SbOBr (P4/nmm), +3% (001) biaxial strain | r2SCAN+rVV10 | electron effective mass m* 0.35 m₀
Ga4As3F3 (Cm) | r2SCAN meta-GGA (remark: doubtful: the cells may differ in a second way, such as a distortion that only some of them made, so their differences needn't come from the stated change) | hole conductivity effective mass (directional harmonic mean) 0.189 m₀
Ru2BiO6 (P-31m), +3% biaxial strain in the (0001) plane | SevenNet-0 (machine-learned potential) | elastic strain energy 11.08 meV per atom | mean in-plane stress σ∥ (positive = tensile) 4.999 GPa
Ni₆SiGe (I4/mmm) | r2SCAN meta-GGA | atomic volume 10.7 A^3/atom